Calculated properties

At the r2SCAN level, Sc6RuSb2 in P-62m shows a formation enthalpy of -0.76 eV per atom. At the r2SCAN+rVV10 level, ZnSn4Sb5 in R3m shows a formation enthalpy of 0.09 eV per atom. According to r2SCAN, HfZr2C2 in Immm, #71 has a formation enthalpy of -0.83 eV per atom. According to r2SCAN, BaRuVO6 in P312, #149 has a formation enthalpy of -2.18 eV per atom. According to r2SCAN, Ca2Pt5Ag5 in Pmmm has a formation enthalpy of -0.38 eV per atom. According to r2SCAN, Pr4Pd10In21 in C2/m has a formation enthalpy of -0.64 eV per atom. At the r2SCAN level, Ti5Zn2Sn in I4/mmm, #139 shows a formation enthalpy of -0.28 eV per atom. According to r2SCAN+rVV10, Cs2SrEuBi2 in P-4m2, #115 has a formation enthalpy of -0.88 eV per atom. According to r2SCAN+rVV10, Cs2LiIrBr6 in P-3m1, #164 has a formation enthalpy of -1.38 eV per atom. At the r2SCAN level, LiNpF5 in C2/c shows a formation enthalpy of -3.70 eV per atom. According to r2SCAN+rVV10, NaAmSe2 in R-3m, #166 has a formation enthalpy of -1.71 eV per atom. At the r2SCAN level, BaAmO3 in C2/c shows a formation enthalpy of -3.08 eV per atom. In experiments on BaAmO3 (Pm-3m), the formation enthalpy is -1544.6 kJ/mol, or -3.2017 eV/atom (298.15 K). At the r2SCAN+rVV10 level, Zr2Te3 in C2/m, #12 shows a formation enthalpy of -1.05 eV per atom. At the r2SCAN level, SrGa4Al2 in Immm, #71 shows a formation enthalpy of -0.27 eV per atom. According to r2SCAN, CaRu2Sb3 in Cmcm, #63 has a formation enthalpy of -0.40 eV per atom. According to r2SCAN+rVV10, Ba(NH3)2(BH4)2 in Pnc2 has a formation enthalpy of -0.44 eV per atom.